Simulation summary

formula, case, theory, remark, "infrared intensity I⊥ (per cell, field perpendicular to the surface plane) [km/mol]"
"hydroxylated α-cristobalite SiO₂(101) (single silanols, 4.9 OH/nm²)", "band of the symmetric Si-C stretch of CH3 bonded to Si (mixed with the symmetric Si-O stretch of O bonded to two Si; one mode per cell) at the reacting site before the step O-SiMe3* + BCl3 → O-BCl2* + SiMe3Cl (earlier: SiMe3(NMe2) binds at O-H and loses NMe2 as HNMe2), slab model with a cell area of 1.6 nm²", rev-vdW-DF2, "not checked against measurements; less sure, as it couples to atoms that were held", 4.6